Calculated properties

[r2SCAN+rVV10//rev-vdW-DF2] TiSi (Pnma), (111) surface, outer planes as cut: Ti/Si/Ti/Ti at depths of 0.0/0.1/0.4/0.7 Å, axes: 6.5 × 3.6 × 5.0 Å (remark: not checked against measurements): electron work function = 3.95 eV